Simulation summary

| Compound | System | Theory | Remark | Result |
|---|---|---|---|---|
| Ga substituting for Si at the C54-TiSi₂(010)/Si(001) interface | areal density 1.35 × 10¹⁴ cm⁻² | HSE06 | the contact is strongly strained; an idealized interface; the same calculation in r2SCAN failed its lab check | energy change on moving the impurity from the main interface site to a substitutional site in the silicon interior 1.43 eV; energy at the substitutional site in the third Si atomic layer relative to the main interface site 0.44 eV; energy at the substitutional site in the second Si atomic layer relative to the main interface site 0.13 eV; substitutional impurity energy in the first atomic plane of silicon, referenced to the principal interfacial site 0.00 eV; E(X_Si, bulk C54-TiSi₂) − E(main interface site) 0.87 eV |
| monolayer PtTeS stacked on monolayer Mo₀.₇₅W₀.₂₅Se₂ | - | HSE06 with r2SCAN's spin-orbit shift | - | calculated band gap of the bottom layer 1.776 eV; calculated band gap of the top layer 1.230 eV |
| F-43m AlAs(110) on P-4m2 AlInAs2(100) [zincblende (110)], fit 3 | - | HSE06 | this method missed its lab check | E_v(film) - E_v(substrate) -0.45 eV; E_c(film) - E_c(substrate) 0.12 eV |
| film of crystalline Hf₃NbN₄ on a-HfO₂, with 7 O/nm² at the interface | - | r2SCAN with HSE06 band edges | a learned potential made the glass; doubtful | E_F − E_v at the interface 3.342 eV |
| Fm3̄m Pt(111)/Cmc2₁ Mg₂PN₃(100) | - | r2SCAN+rVV10 | - | shortest nearest-neighbor distance across the interface 2.23 Å; dipole-induced potential shift at the interface 3.19 eV |
| Fm3̄m Pt(110)/P31c Ge₃N₄(101̄0) | - | r2SCAN+rVV10 | this method failed a lab check: work of separation | work of separation per unit area 2.81 J/m^2 |
| Zn₀.₅₆₂₅Cd₀.₀₆₂₅Mg₀.₃₇₅S₀.₁₂₅Te₀.₈₇₅/In₀.₁₂₅Al₀.₆₈₇₅Ga₀.₁₈₇₅Sb heterostructure on a (110) GaSb substrate | - | HSE06 + spin-orbit coupling | - | E_v(first layer) - E_v(second layer) -0.999 eV; calculated band gap of the first layer 2.128 eV; calculated band gap of the second layer 1.211 eV |
| Ag(111) in contact with Sr₂TiO₄(001) | - | r2SCAN+rVV10 with HSE06 band edges | - | E_c − E_F at the interface 1.35 eV |
| P4̄m2 HgCdTe₂(100) [zincblende (110)] deposited on I4̄2d AgInTe₂(110), lattice match 2 | - | HSE06 | not checked against measurements | E_v(film) - E_v(substrate) -0.08 eV; E_c(film) - E_c(substrate) -0.42 eV |
| P3̄m1 CaZn₂As₂(0001)/I4₁/amd YPO₄(100) | - | r2SCAN+rVV10 | - | work of separation per unit area 0.63 J/m^2; shortest nearest-neighbor distance across the interface 2.11 Å; dipole-induced potential shift at the interface 0.21 eV |
| monolayer ZrSeS stacked on monolayer Sb₂Te₃ | - | r2SCAN+rVV10 with HSE06 band edges | this method failed a lab check: barrier for holes | E_v(bottom layer) - E_v(top layer) 0.902 eV |
| substitutional Se on the Ge site at the PdGe(001)/Ge(111) interface | areal density 1.2 × 10¹⁴ cm⁻² | HSE06 | an idealized interface; the same calculation in r2SCAN failed its lab check | Schottky barrier height for electrons, φ_Bn 0.52 eV; hole Schottky barrier height 0.23 eV |
| Pmmn Cu₃Al(001)/P2₁/c MoO₂(010) | - | r2SCAN+rVV10 | - | work of separation per unit area 1.55 J/m^2; shortest nearest-neighbor distance across the interface 1.77 Å; ΔΦ (film relative to the substrate) -1.70 eV |
| film of Be₃Hf on a-Al₂O₃ | - | r2SCAN | a learned potential made the glass; this method failed a lab check: effective work function on HfO₂ | effective work function (EWF) 3.742 eV |
| chlorine interstitial at the TiGe₂(010)/Ge(001) interface | areal density 1.24 × 10¹⁴ cm⁻² | r2SCAN | another sort of site lies lower; the contact is strongly strained; an idealized interface; this method failed its lab check | segregation energy relative to bulk germanium -3.16 eV; E(solute at interface) − E(solute in bulk TiGe₂) -3.71 eV; partition energy in TiGe₂ relative to Ge 0.55 eV |
| AlSb/AlAs₀.₂₅Sb₀.₇₅ heterostructure on a (001) InAs substrate | - | HSE06 + spin-orbit coupling | - | E_c(second layer) - E_c(first layer) -0.145 eV; E_v(first layer) - E_v(second layer) 0.137 eV; calculated band gap of the first layer 1.419 eV; calculated band gap of the second layer 1.412 eV |
| Se_Si substitutional defect at the Si(001)-SiO₂ interface, abrupt-interface model | areal density 0.42 × 10¹⁴ cm⁻² | r2SCAN | another sort of site lies lower; an idealized interface; this method failed its lab check | segregation energy relative to bulk silicon 0.12 eV; upward shift of the SiO₂ band edges relative to silicon caused by the dopant -0.44 eV |
| Cmcm SrSn(010)/R3̄m RbLuSe₂(101̄4) | - | r2SCAN+rVV10 | this method failed a lab check: work of separation | work of separation per unit area 0.39 J/m^2 |
| YSi on InP(001) | - | r2SCAN with HSE06 band edges | this method failed a lab check: a barrier's change between two contacts on one III–V crystal; this method failed a lab check: a barrier's change between two nitrides or other such compounds on Si or Ge | E_c − E_F at the interface 0.17 eV; E_F − E_v at the interface 1.17 eV |
| Fm3̄m NbN(100)/Fm3̄m Rh₂P(100) | - | r2SCAN+rVV10 | - | work of separation per unit area 3.30 J/m^2; shortest nearest-neighbor distance across the interface 2.28 Å; ΔΦ (film relative to the substrate) -1.35 eV |
| Al(001) in contact with KBr(001) | - | r2SCAN+rVV10 | this method failed a lab check: a work of adhesion's change between two substrates | interface separation energy 0.23 J/m^2; metal–substrate work of adhesion W_a (not exceeding 2σ_metal) 0.23 J/m^2; contact angle θ 144 ° |
| Pm3̄m YAg(110) on F4̄3m InSb(110) | - | r2SCAN+rVV10 with HSE06 band edges | this method failed a lab check: a barrier's change between two metals on one substrate | E_c − E_F at the interface -0.22 eV; E_F − E_v at the interface 0.31 eV |
| a-Si₀.₈Hf₀.₂O₁.₇₁N₀.₁₉/3C-SiC interface | - | r2SCAN with hybrid band edges | a learned potential made the glass; this method failed its lab check | conduction band discontinuity (insulator relative to the semiconductor) 3.14 eV; valence band discontinuity (hole barrier) 2.196 eV |
| P3̄m1 Mg(OH)₂(0001)/Fm3̄m CoSi₂(111) | - | r2SCAN+rVV10 | an idealized interface; this method failed its lab check | inverse interface capacitance with both electronic and lattice screening -3.4 m²/F; additional equivalent oxide thickness (EOT) including ionic relaxation -1.2 Å |